According to CCSD(T)//ωB97X-D3(BJ), the gas-phase dissociative electron attachment e⁻ + OsMe3 → OsMe2 + CH3⁻ (remark: not checked against measurements) has a thermochemical reaction threshold ΔE(0 K) of 2.52 eV.
At the CCSD(T)//ωB97X-D3(BJ) level, the gas-phase EI fragmentation pathway Al(NH$_{2}$)$_{3}$ + e⁻ → [Al(NH$_{2}$)$_{2}$]⁺ + NH$_{2}$ + 2e⁻ (remark: not checked against measurements) shows a thermochemical reaction threshold ΔE(0 K) of 11.25 eV.
At the PBE0-D3(BJ)//ωB97X-D3(BJ) level, the gas-phase dissociative ionization e⁻ + InH3(AsH3) → InH3 + AsH3⁺ + 2 e⁻ (remark: not checked against measurements) shows a thermochemical reaction threshold ΔE(0 K) of 10.04 eV.
According to r2SCAN-D4//ωB97X-D3(BJ), the gas-phase ion-pair dissociation e⁻ + SeO(OH) → Se(OH)⁺ + O⁻ + e⁻ (remark: not checked against measurements) has a thermochemical reaction threshold ΔE(0 K) of 11.93 eV.
According to r2SCAN-D4//ωB97X-D3(BJ), the gas-phase ion-pair formation e⁻ + ZnMe(OEt) → Zn(OEt)⁻ + CH3⁺ + e⁻ (remark: not checked against measurements) has a thermochemical reaction threshold ΔE(0 K) of 11.54 eV.
At the ωB97M-V//ωB97X-D3(BJ) level, the gas-phase dissociative ionization e⁻ + W(tBu)F5 → WF5⁺ + tBu + 2 e⁻ (remark: not checked against measurements) shows a thermochemical reaction threshold ΔE(0 K) of 10.85 eV.
At the r2SCAN-D4//ωB97X-D3(BJ) level, the gas-phase dissociative ionization e⁻ + Ru(dmpd) → Ru⁺ + dmpd + 2 e⁻ (dmpd: 2,4-dimethylpentadienyl) (remark: not checked against measurements; an atom's spin-orbit lowering may be too small) shows a thermochemical reaction threshold ΔE(0 K) of 10.50 eV.
According to CCSD(T)//ωB97X-D3(BJ), the dissociative attachment process e + IrCl(CO) → Cl⁻ + Ir(CO) in the gas phase (remark: not checked against measurements) has a thermochemical reaction threshold ΔE(0 K) of -0.23 eV.
According to ωB97M-V//ωB97X-D3(BJ), the gas-phase dissociative ionization e⁻ + CH2CN → CH2C⁺ + N + 2 e⁻ (parent molecule: cyanomethyl radical) (remark: not checked against measurements) has a thermochemical reaction threshold ΔE(0 K) of 17.59 eV.
At the ωB97M-V//ωB97X-D3(BJ) level, the gas-phase ion-pair dissociation e⁻ + CFBr → CF⁺ + Br⁻ + e⁻ (remark: not checked against measurements) shows a thermochemical reaction threshold ΔE(0 K) of 8.52 eV.
According to B2GP-PLYP-D3(BJ)//ωB97X-D3(BJ), the gas-phase dissociative electron attachment e⁻ + Mo(CO)5(N2) → Mo(CO)4(N2)⁻ + CO (remark: not checked against measurements) has a thermochemical reaction threshold ΔE(0 K) of -0.07 eV.
At the B2GP-PLYP-D3(BJ)//ωB97X-D3(BJ) level, the gas-phase dissociative electron attachment e⁻ + ZrHF3 → ZrF3 + H⁻ (remark: not checked against measurements) shows a thermochemical reaction threshold ΔE(0 K) of 2.55 eV.
According to ωB97M-V//ωB97X-D3(BJ), the gas-phase EI fragmentation pathway Ru(C$_{4}$H$_{6}$)(CO) + e⁻ → [Ru(C$_{4}$H$_{6}$)]⁺ + CO + 2e⁻ (ligand: butadiene) (remark: not checked against measurements) has a thermochemical reaction threshold ΔE(0 K) of 8.38 eV.
According to ωB97M-V//ωB97X-D3(BJ), the dissociative attachment process e + IrHCl2 → H⁻ + IrCl2 in the gas phase (remark: not checked against measurements) has a thermochemical reaction threshold ΔE(0 K) of 1.85 eV.
According to r2SCAN-D4//ωB97X-D3(BJ), the gas-phase dissociative electron attachment e⁻ + AlH2Me → AlHMe + H⁻ (remark: not checked against measurements) has a thermochemical reaction threshold ΔE(0 K) of 2.75 eV.
At the r2SCAN-D4//ωB97X-D3(BJ) level, the dissociative attachment process e + GeF$_{2}$Cl → Cl⁻ + GeF$_{2}$ in the gas phase (remark: not checked against measurements) shows a thermochemical reaction threshold ΔE(0 K) of -1.71 eV.
At the r2SCAN-D4//ωB97X-D3(BJ) level, the gas-phase dissociative electron attachment e⁻ + MgCl(SMe) → Mg(SMe) + Cl⁻ (remark: not checked against measurements) shows a thermochemical reaction threshold ΔE(0 K) of 1.14 eV.
According to CCSD(T)//ωB97X-D3(BJ), the appearance of H⁺ from gaseous CF$_{3}$CH$_{2}$CH$_{3}$ under electron impact (co-products: CF$_{3}$CH$_{2}$CH$_{2}$ + 2 e⁻) (parent molecule: 1,1,1-trifluoropropane) has a thermochemical reaction threshold ΔE(0 K) of 17.95 eV.
According to r2SCAN-D4//ωB97X-D3(BJ), the gas-phase ion-pair formation e⁻ + ZrCl3(OPh) → ZrCl3⁺ + OPh⁻ + e⁻ (remark: not checked against measurements) has a thermochemical reaction threshold ΔE(0 K) of 9.71 eV.
According to r2SCAN-D4//ωB97X-D3(BJ), the gas-phase ion-pair formation e⁻ + PCl2(OSiMe3) → PCl(OSiMe3)⁺ + Cl⁻ + e⁻ (remark: not checked against measurements) has a thermochemical reaction threshold ΔE(0 K) of 7.10 eV.
At the r2SCAN-D4//ωB97X-D3(BJ) level, the dissociative attachment process e + InF$_{2}$I → I⁻ + InF$_{2}$ in the gas phase (remark: not checked against measurements) shows a thermochemical reaction threshold ΔE(0 K) of -0.47 eV.
At the B2GP-PLYP-D3(BJ)//ωB97X-D3(BJ) level, the appearance of Br⁺ from gaseous SiHBr$_{3}$ under electron impact (co-products: SiHBr$_{2}$ + 2 e⁻) (remark: not checked against measurements) shows a thermochemical reaction threshold ΔE(0 K) of 15.50 eV.
According to CCSD(T)//ωB97X-D3(BJ), the gas-phase dissociative ionization e⁻ + Ga(allyl)Me → GaMe + allyl⁺ + 2 e⁻ (remark: not checked against measurements) has a thermochemical reaction threshold ΔE(0 K) of 8.88 eV.
According to CCSD(T)//ωB97X-D3(BJ), dissociative electron attachment to gas-phase RhH$_{2}$Cl yielding RhHCl⁻ + H (remark: not checked against measurements; a species has a lower, rearranged form) has a thermochemical reaction threshold ΔE(0 K) of 0.61 eV.